DFT-r2SCAN run on CoSmSi₂ (1 1 0) (Cmcm) (remark: on (110), with the saddle 0.21 eV below the gas) finished: E_a(NH₃(g) dissociative adsorption, r2SCAN) = 0.00 eV
DFT-r2SCAN run on CoDySi₂ (1 3 1) (Cmcm) (remark: on (131), with the saddle 0.04 eV below the gas) finished: E_a(NH₃(g) dissociative adsorption, r2SCAN) = 0.00 eV
DFT-r2SCAN run on Mn₁₂Th₂P₇ (101̄0) (P6̄) (remark: on the Mn2P side of (10−10), with the saddle 0.35 eV below the gas) finished: E_a(NH₃(g) dissociative adsorption, r2SCAN) = 0.00 eV
DFT-r2SCAN run on Ba2Si (Pnma), (001) surface (remark: on (001), with the saddle 0.14 eV below the gas) finished: E_a(NH₃(g) dissociative adsorption, r2SCAN) = 0.00 eV
DFT-r2SCAN run on Sc4As2O (I4/mmm), (001) surface (remark: on (001), next to Sc) finished: E_a(NH₃(g) dissociative adsorption, r2SCAN) = 0.19 eV, dissociation barrier of adsorbed NH₃ (r2SCAN) = 1.29 eV, r2SCAN transition-state energy for NH₃ dissociation = 0.194 eV
DFT-r2SCAN run on MnErGe (2 1 0) (Pnma) (remark: on (210), with the saddle 0.01 eV below the gas) finished: E_a(NH₃(g) dissociative adsorption, r2SCAN) = 0.00 eV
DFT-r2SCAN run on ZrY₄N₅ (3 1 2̄) (C2/m) (remark: on (31−2), with the saddle 0.29 eV below the gas) finished: E_a(NH₃(g) dissociative adsorption, r2SCAN) = 0.00 eV
DFT-r2SCAN run on SnTa₃C (1 3 0) (Cmcm) (remark: on (130), with the saddle 0.16 eV below the gas) finished: E_a(NH₃(g) dissociative adsorption, r2SCAN) = 0.00 eV
DFT-r2SCAN run on AlTa₃ (1 1 0) (Cmcm) (remark: on (110), with the saddle 0.53 eV below the gas) finished: E_a(NH₃(g) dissociative adsorption, r2SCAN) = 0.00 eV
DFT-r2SCAN run on Heusler Ni2ZrGa (Fm-3m), (110) surface (remark: on (110), with the saddle 0.42 eV below the gas) finished: E_a(NH₃(g) dissociative adsorption, r2SCAN) = 0.00 eV
DFT-r2SCAN run on Pb₃InZr₅ (101̄0) (P6₃/mcm) (remark: on (10−10), with the saddle 0.26 eV below the gas) finished: E_a(NH₃(g) dissociative adsorption, r2SCAN) = 0.00 eV
DFT-r2SCAN run on Ta₃GeN (1 3 0) (Cmcm) (remark: on (130), with the saddle 0.01 eV below the gas) finished: E_a(NH₃(g) dissociative adsorption, r2SCAN) = 0.00 eV
DFT-r2SCAN run on alpha-ThSi2-type LaGe₂ (1 1 2) (I4₁/amd) (remark: on (112), N next to La, H to Ge and La) finished: E_a(NH₃(g) dissociative adsorption, r2SCAN) = 0.32 eV, dissociation barrier of adsorbed NH₃ (r2SCAN) = 1.19 eV, r2SCAN transition-state energy for NH₃ dissociation = 0.319 eV, E_FS(NH₃ dissociation, adjacent fragments, r²SCAN) = -0.31 eV
DFT-r2SCAN run on InY₃O (1 0 0) (Pm3̄m) (remark: on the Y2O side of (100), with the saddle 0.33 eV below the gas) finished: E_a(NH₃(g) dissociative adsorption, r2SCAN) = 0.00 eV
DFT-r2SCAN run on Y₅SiTe₄ (3 1 2̄) (C2/m) (remark: on (31−2), N next to Y, H to Si and Y) finished: E_a(NH₃(g) dissociative adsorption, r2SCAN) = 0.04 eV, dissociation barrier of adsorbed NH₃ (r2SCAN) = 1.07 eV, r2SCAN transition-state energy for NH₃ dissociation = 0.039 eV, E_FS(NH₃ dissociation, adjacent fragments, r²SCAN) = -0.69 eV
DFT-r2SCAN run on CoEr₆Te₂ (0 1 1) (Amm2) (remark: on the first side of (011), with the saddle 0.30 eV below the gas) finished: E_a(NH₃(g) dissociative adsorption, r2SCAN) = 0.00 eV